First-principles data

According to LAK on r2SCAN geometries, an O atom (bonded to 3 In; 3.03 Å from the defect) at an O vacancy holding one H (charge +1; as H on metal; the missing O was bonded to 2 Ga and 1 Zn; nearest metals Ga at 1.8 Å, Zn at 2.0 Å, Ga at 2.8 Å, In at 2.9 Å and In at 3.4 Å) in amorphous form of InGaZnO4 (remark: such values missed their lab check; a learned potential made the glass; includes a lasting rearrangement of the glass) has a ¹⁷O quadrupolar coupling constant C_Q of 5.59 MHz.